Formula  Space group  Case  Method  Compression modulus [GPa]
Ti2FeGa  F-43m  on the lattice of Mn2FeGa  PET-OMat-S (machine-learned potential)  283